First-principles data

When the (110) surface of W2MoGe2Si4 (I4mm) (6.9 Å film) is calculated with r²SCAN+SOC (remark: doubtful: it includes the strain energy of another functional's geometry), the specific surface energy is 2.15 J/m^2.
When Cu<sub>4</sub>Ni<sub>2</sub>Ca(100) surface (I4/mmm) (slab thickness = 9.3 Å) is calculated with N12 (remark: doubtful: it includes the strain energy of another functional's geometry), the specific surface energy is 1.45 J/m^2.
We ran PET-OMat-S (machine-learned potential) on Rb<sub>2</sub>GeClBr<sub>3</sub>(100) surface (Immm) (slab thickness = 5.2 Å) and found that its specific surface energy is 0.07 J/m^2.
When SnPd<sub>6</sub>La<sub>2</sub>(10-10) surface (P-3m1) (slab thickness = 9.9 Å) is calculated with r²SCAN+SOC, the specific surface energy is 1.27 J/m^2.
When BiOsSe(100) surface (P2<sub>1</sub>/c) (slab thickness = 12.0 Å) is calculated with HISS, the specific surface energy is 1.24 J/m^2.
We ran DFT (PBEsol) on the (010) surface of Pd3NiZn2 (Cmmm) (12.7 Å film) and found that its specific surface energy is 1.67 J/m^2.
When TlHgKTe(110) surface (F-43m) (slab thickness = 5.7 Å) is calculated with vdW-DF-cx (remark: doubtful: it includes the strain energy of another functional's geometry), the specific surface energy is 0.40 J/m^2.
We ran HSE06 hybrid DFT on Sc<sub>6</sub>Mg<sub>2</sub>O(111) surface (Fm-3m) (slab thickness = 10.4 Å) (remark: doubtful: it includes the strain energy of another functional's geometry) and found that its specific surface energy is 1.22 J/m^2.
We ran HISS on the (10-10) surface of Zr2NiZn3 (P63/mmc) (8.8 Å film) (remark: doubtful: it includes the strain energy of another functional's geometry) and found that its specific surface energy is 1.48 J/m^2.
When LaSr<sub>2</sub>F<sub>8</sub>(001) surface (Immm) (slab thickness = 6.1 Å) is calculated with DFT (PBEsol), the specific surface energy is 0.64 J/m^2.
We ran r²SCAN+D3(BJ) on Sn<sub>2</sub>AgMgSr(100) surface (I-4m2) (slab thickness = 6.9 Å) and found that its specific surface energy is 1.02 J/m^2.
We ran HSE06 hybrid DFT on the (110) surface of V5Mo3 (P4/mmm) (10.7 Å film) (remark: doubtful: it includes the strain energy of another functional's geometry) and found that its specific surface energy is 2.82 J/m^2.
When Ag<sub>2</sub>SiSeTe<sub>2</sub>(010) surface (Cmc2<sub>1</sub>) (slab thickness = 7.4 Å) is calculated with DFT-LDA (remark: doubtful: it includes the strain energy of another functional's geometry), the specific surface energy is 0.22 J/m^2.
When AuPd<sub>5</sub>(010) surface (C2/m) (slab thickness = 12.4 Å) is calculated with r²SCAN+SOC (remark: doubtful: it includes the strain energy of another functional's geometry), the specific surface energy is 1.77 J/m^2.
We ran r2SCAN meta-GGA on AuScY<sub>2</sub>(100) surface (Imm2) (slab thickness = 3.6 Å) and found that its specific surface energy is 1.29 J/m^2.
When BiLaCa<sub>2</sub>O<sub>6</sub>(11-20) surface (R-3) (slab thickness = 12.0 Å) is calculated with r2SCAN meta-GGA, the specific surface energy is 0.96 J/m^2.
When ordered Hf<sub>0.5</sub>Ti<sub>1.5</sub>CAs(11-20) surface (P3m1) (slab thickness = 6.4 Å) is calculated with r²SCAN+SOC (remark: doubtful: it includes the strain energy of another functional's geometry), the specific surface energy is 2.08 J/m^2.
We ran MACE-MPA-0 (machine-learned potential) on FeScSi(100) surface (I4/mmm) (slab thickness = 7.7 Å) and found that its specific surface energy is 1.85 J/m^2.
We ran rMS-RPBEl on Ni<sub>2</sub>Hf<sub>2</sub>Mg(100) surface (P4/mbm) (slab thickness = 7.2 Å) (remark: doubtful: it includes the strain energy of another functional's geometry) and found that its specific surface energy is 1.94 J/m^2.
When Al<sub>8</sub>Mo<sub>2</sub>W(100) surface (C2/m) (slab thickness = 13.5 Å) is calculated with BLYP (remark: doubtful: it includes the strain energy of another functional's geometry), the specific surface energy is 1.73 J/m^2.
We ran MACE-MPA-0 (machine-learned potential) on Ga<sub>4</sub>La<sub>9</sub>(101) surface (I4/m) (slab thickness = 14.0 Å) and found that its specific surface energy is 0.75 J/m^2.
When Cu<sub>3</sub>Au<sub>2</sub>(001) surface (Immm) (slab thickness = 14.6 Å) is calculated with MACE-MPA-0 (machine-learned potential), the specific surface energy is 0.76 J/m^2. In experiments on Cu0.6Au0.4 (alloy), the mean surface energy is 0.93 J/m² (1123 K).
When Co<sub>3</sub>MoTi<sub>4</sub>(110) surface (P4/mmm) (slab thickness = 8.5 Å) is calculated with r2SCAN meta-GGA, the specific surface energy is 2.11 J/m^2.
When Al<sub>4</sub>RhLa<sub>2</sub>Ge<sub>2</sub>(100) surface (I4/mmm) (slab thickness = 8.5 Å) is calculated with r²SCAN+SOC (remark: doubtful: it includes the strain energy of another functional's geometry), the specific surface energy is 1.22 J/m^2.
When Ga<sub>2</sub>IrRuLa(100) surface (I-4m2) (slab thickness = 8.7 Å) is calculated with OFR2 (remark: doubtful: it includes the strain energy of another functional's geometry), the specific surface energy is 1.78 J/m^2.
When the (100) surface of HfIr2In (I4/mmm) (4.3 Å film) is calculated with PET-MAD-S 1.6 (machine-learned potential), the specific surface energy is 1.97 J/m^2.
When Al<sub>6</sub>MoNb(010) surface (C2/m) (slab thickness = 9.7 Å) is calculated with HSE06 hybrid DFT (remark: doubtful: it includes the strain energy of another functional's geometry), the specific surface energy is 1.95 J/m^2.
We ran r2SCAN meta-GGA on zincblende cadmium(II) selenide(110) surface (slab thickness = 4.3 Å) and found that its specific surface energy is 0.31 J/m^2.
When RhTaP(001) surface (Pnma) (slab thickness = 7.1 Å) is calculated with r²SCAN+D3(BJ)-ATM, the specific surface energy is 2.49 J/m^2.
When CuPd<sub>2</sub>(110) surface (I4/mmm) (slab thickness = 9.6 Å) is calculated with PET-OMat-S (machine-learned potential), the specific surface energy is 1.55 J/m^2.
When the (110) surface of NiCuTe (F-43m) (4.1 Å film) is calculated with MACE-MPA-0 (machine-learned potential), the specific surface energy is 0.57 J/m^2.
When the (0001) surface of MgPd6Ga8 (R-3) (10.3 Å film) is calculated with rev-vdW-DF2 (remark: doubtful: it includes the strain energy of another functional's geometry), the specific surface energy is 1.22 J/m^2.